DFT results

With r2SCAN, we obtain for orthorhombic BeCdZnSe₃ (Imm2) (-1.2% uniaxial strain parallel to [010]) a strain energy per atom of 0.883 meV per atom and a uniaxial stress (+ tensile, − compressive) of -0.967 GPa. Calculations on HfAl2F8 (C2/m) (+1% biaxial strain in the (010) plane) with SevenNet-0 (machine-learned potential) yield a strain energy per atom of 1.135 meV per atom and an average in-plane stress (σxx + σyy)/2 (tensile > 0) of 1.298 GPa.